First-principles data

| Compound | Case | Theory | Remark | Result |
|---|---|---|---|---|
| N_O+F near the a-SiO$_2$/a-InGaZnO$_4$ interface (model 2) | a-InGaZnO$_4$ side of interface 1, d = 1.5 Å | r²SCAN | one site in one model; the glass itself may hold the carrier; the defect moves or rebonds away from this site; includes a wider rearrangement of the stack; an unsure charge correction; its depth differs with its charge; the same calculation in HSE06 missed its lab check | (+4/+3) charge transition level above the a-InGaZnO$_4$ VBM 0.90 eV; (+3/0) charge transition level above the a-InGaZnO$_4$ VBM 1.09 eV |
| near-interfacial O_i defect in an a-Al$_2$O$_3$/a-InGaZnO$_4$ stack | depth of 0.9 Å in amorphous Al$_2$O$_3$ from interface 2, 2 O neighbor(s) in charge state +2, 3 Al neighbor(s) in charge state -2 | HSE06 | one site in one model; not converged with the cell's size; its depth differs with its charge; this method missed its lab check | (+1/0) charge transition level above the a-InGaZnO$_4$ VBM 1.30 eV; trap depth below the conduction band of amorphous InGaZnO$_4$, +1/0 transition 1.33 eV; (+1/0) charge transition level above the a-Al$_2$O$_3$ VBM 1.13 eV; trap depth below the conduction band of amorphous Al$_2$O$_3$, +1/0 transition 4.30 eV |